Computed values

an O vacancy near the interface of Si4O5N2 on Si(001), 0.3 Å into the amorphous Si4O5N2 from interface 1, total charge 0, reaction: Si-Si + NH3 → Si-NH2 + H-Si by DFT-HSE06 (remark: one path at one site in one model; an end point may not be fully relaxed; the path dips below its start; not checked against measurements) -> energy of the initial state relative to the neutral site alone and NH3 in the gas 0.02 eV
gas-phase dissociation Zr(NHMe)(OMe)3⁻ → Zr(OMe)3 + NHMe⁻ by ωB97M-V//ωB97X-D3(BJ) (remark: not checked against measurements; the ion is at best metastable) -> dissociation energy at 0 K 3.00 eV
amorphous SiO2 with one OH group to six Si (modelled as Si36O75H6), reaction Si-O + HF → Si-F + H-O of one molecule with one Si-O bond, at one 1.62 Å bond picked as typical, with the attacked Si bonded to 4 O, and the leaving O to 2 Si at an angle of 142° to the bond by r2SCAN+rVV10 (remark: barely checked against measurements; the glass is a bond-switching model; probably about 0.2 eV too low, to judge by coupled cluster on molecules) -> transition-state energy (relative to the free gas and the empty glass) 0.78 eV, activation barrier (from the molecule's lowest state beside the bond) 1.40 eV
In-Ga-Zn oxide (amorphous, 2:3:1 metal atomic ratio), O atom (bonded to 1 In, 1 Ga and 1 Zn at 1.80 to 2.32 Å), defect-free, melt-quenched sample 1 by DFT-r2SCAN (remark: such values missed their lab check; a learned potential made the glass) -> quadrupole coupling C_Q of ¹⁷O -4.77 MHz, field-gradient asymmetry η 0.88